MgZr4C2Bi (P-6m2) was studied in r2SCAN meta-GGA, where its 450 nm reflectance equals 39 %, its 550 nm reflectance equals 48 %, its 633 nm reflectance equals 53 % and its 650 nm reflectance equals 53 %.

Within r2SCAN meta-GGA, rhombohedral Mg₅Ta₃N₈ (R3̄m) is found to have a 450 nm reflectance of 25 %, a 550 nm reflectance of 21 %, a 633 nm reflectance of 17 % and a 650 nm reflectance of 16 %.

orthorhombic Sc₃Mg₂Pd (Cmmm) was studied in r2SCAN meta-GGA, where its 450 nm reflectance equals 48 %, its 550 nm reflectance equals 55 %, its 633 nm reflectance equals 57 % and its 650 nm reflectance equals 57 %.

orthorhombic Zr₂ZnP (Amm2) was studied in r2SCAN meta-GGA, where its 450 nm reflectance equals 43 %, its 550 nm reflectance equals 43 %, its 633 nm reflectance equals 49 % and its 650 nm reflectance equals 50 %.

Within r2SCAN meta-GGA, orthorhombic SmFeB₄ (Pbam) is found to have a 450 nm reflectance of 40 %, a 550 nm reflectance of 43 %, a 633 nm reflectance of 46 % and a 650 nm reflectance of 46 %.

Within r2SCAN meta-GGA, tetragonal ThCr₂Ge₂ (I4/mmm) is found to have a 450 nm reflectance of 54 %, a 550 nm reflectance of 49 %, a 633 nm reflectance of 51 % and a 650 nm reflectance of 50 %.

tetragonal Ca₂Rh₅AlP₂ (P4/mbm) was studied in r2SCAN meta-GGA, where its 450 nm reflectance equals 46 %, its 550 nm reflectance equals 52 %, its 633 nm reflectance equals 50 % and its 650 nm reflectance equals 51 %.

Within r2SCAN meta-GGA, hexagonal YZrFe₈B₂ (P6/mmm) is found to have a 450 nm reflectance of 54 %, a 550 nm reflectance of 55 %, a 633 nm reflectance of 58 % and a 650 nm reflectance of 58 %.

Within r2SCAN meta-GGA, orthorhombic Ti₂MnSi₂ (Immm) is found to have a 450 nm reflectance of 49 %, a 550 nm reflectance of 49 %, a 633 nm reflectance of 48 % and a 650 nm reflectance of 48 %.

Rh8Pd (I4/mmm) was studied in r2SCAN meta-GGA, where its 450 nm reflectance equals 77 %, its 550 nm reflectance equals 81 %, its 633 nm reflectance equals 83 % and its 650 nm reflectance equals 83 %.

tetragonal LaMgSi₂ (I4₁/amd) was studied in r2SCAN meta-GGA, where its 450 nm reflectance equals 50 %, its 550 nm reflectance equals 51 %, its 633 nm reflectance equals 51 % and its 650 nm reflectance equals 52 %.

Within r²SCAN+rVV10, tetragonal La₇Bi₃N₂ (I4/mmm) is found to have a 450 nm reflectance of 37 %, a 550 nm reflectance of 33 %, a 633 nm reflectance of 27 % and a 650 nm reflectance of 26 %.

Within r2SCAN meta-GGA, LaIrSi (P213) is found to have a 450 nm reflectance of 46 %, a 550 nm reflectance of 51 %, a 633 nm reflectance of 52 % and a 650 nm reflectance of 53 %.

orthorhombic VWMo₆ (Cmmm) was studied in r2SCAN meta-GGA, where its 450 nm reflectance equals 58 %, its 550 nm reflectance equals 57 %, its 633 nm reflectance equals 60 % and its 650 nm reflectance equals 61 %.

Within r2SCAN meta-GGA, tetragonal La₂Cu₄Ga₃Si (P4̄m2) is found to have a 450 nm reflectance of 50 %, a 550 nm reflectance of 53 %, a 633 nm reflectance of 56 % and a 650 nm reflectance of 58 %.

Within r2SCAN meta-GGA, orthorhombic CaAuZnGa₂ (Imm2) is found to have a 450 nm reflectance of 55 %, a 550 nm reflectance of 63 %, a 633 nm reflectance of 58 % and a 650 nm reflectance of 56 %.

orthorhombic Zr₅Bi (Cmmm) was studied in r2SCAN meta-GGA, where its 450 nm reflectance equals 55 %, its 550 nm reflectance equals 54 %, its 633 nm reflectance equals 51 % and its 650 nm reflectance equals 52 %.

Within r2SCAN meta-GGA, CaNiZn (P63/mmc) is found to have a 450 nm reflectance of 59 %, a 550 nm reflectance of 60 %, a 633 nm reflectance of 61 % and a 650 nm reflectance of 61 %.

monoclinic Y₃Rh₇As₄ (C2/m) was studied in r2SCAN meta-GGA, where its 450 nm reflectance equals 47 %, its 550 nm reflectance equals 51 %, its 633 nm reflectance equals 54 % and its 650 nm reflectance equals 54 %.

orthorhombic BaAg₂SnTe₄ (I222) was studied in r²SCAN+rVV10, where its 450 nm reflectance equals 32 %, its 550 nm reflectance equals 37 %, its 633 nm reflectance equals 33 % and its 650 nm reflectance equals 33 %.

Within r2SCAN meta-GGA, cubic ScHfRuIr (F4̄3m) is found to have a 450 nm reflectance of 40 %, a 550 nm reflectance of 46 %, a 633 nm reflectance of 53 % and a 650 nm reflectance of 55 %.

Within r2SCAN meta-GGA, V2Mn2Fe2GeSi (P-4m2) is found to have a 450 nm reflectance of 68 %, a 550 nm reflectance of 65 %, a 633 nm reflectance of 64 % and a 650 nm reflectance of 63 %.

YZrAg (Cmcm) was studied in r2SCAN meta-GGA, where its 450 nm reflectance equals 54 %, its 550 nm reflectance equals 56 %, its 633 nm reflectance equals 57 % and its 650 nm reflectance equals 57 %.

monoclinic Ca₈PdAg₂ (C2/m) was studied in r2SCAN meta-GGA, where its 450 nm reflectance equals 50 %, its 550 nm reflectance equals 66 %, its 633 nm reflectance equals 68 % and its 650 nm reflectance equals 69 %.